First-principles data

Crystal, Functional, Remark, Activation barrier from the separately adsorbed reactants [eV]
the reaction Rh(CH3)(PF3)2* + H* → Rh(PF3)2* + CH4* on Rh(100), RPBE//rev-vdW-DF2, "a bond is so stretched that an adsorbate may be little more than its pieces; the barrier may be far too high, as the path may not begin at the reactant's lowest pose", 0.53